Computed values

| formula | system | functional | remark | O 1s binding energy shift in the initial-state approximation, relative to the O mean in the pristine film [eV] | initial-state O 1s core-level binding energy shift relative to the same atom in the defect-free structure [eV] |
|---|---|---|---|---|---|
| InGaZnO4 quenched into the amorphous state at 270 K ps⁻¹ | O atom (of a hydroxyl; neighbours Zn at 1.95 Å (which has 4 O), Zn at 2.11 Å (5 O), In at 2.35 Å (5 O); H at 0.972 Å; 0.97 Å from the defect) at interstitial H (charge -1; as a hydroxyl; nearest metals Zn at 2.4 Å, Zn at 2.5 Å, In at 2.7 Å, In at 2.8 Å and Ga at 3.2 Å) | r2SCAN | not checked against measurements; a learned potential made the glass; metals trap two of the electrons, and in HSE06 such forms are almost never as stable as charge +1; without the cell's charged background, about 0.2 eV higher per unit of positive charge; with the core hole its sign may differ | 0.81 | 0.68 |